Calculations on LiNbO3-type ZnGeO₃ with HSE06@PBE yield a theoretical smallest valence-to-conduction band gap at the same k-point of 3.053 eV. With rVV10+U, we obtain for Bi2TiFeO6 in Amm2 (-4.5% biaxial strain in the (001) plane) a magnetization M of 0.40 μ_B/atom. With DFT (PBEsol), we obtain for MnCrPAs in P3m1, #156 a magnetization M of 0.93 μ_B/atom. Calculations on NiPtCoMn in Pmmm, #47 with PET-OMat-S (machine-learned potential) yield an average volume per atom of 12.5 Å^3/atom. With DFT (PBEsol), we obtain for Ni₃Cs₂P₂I₂ in Fmm2, #42 (P = 2 GPa) a cell parameter a of 6.077 Å, a length of lattice vector b of 13.80 Å, a unit cell dimension c of 10.89 Å, a crystallographic density Dx of 5.511 g/cc and a ⟨dNN⟩ of 2.559 Å. Calculations on CdY₂S₄ thiospinel (P = 1.5 GPa) with r2SCAN meta-GGA yield an average volume per atom of 24.9 Å^3/atom. With PBEsol+D3(BJ), we obtain for Cd₈S₇Se in P3m1, #156 (uniaxial strain ∥ [11̄00]: +1.5%) an average volume per atom of 24.9 Å^3/atom. Calculations on Ti5Nb2N7 in C2/m with DFT (PBE) yield a bulk modulus B0 of 285 GPa.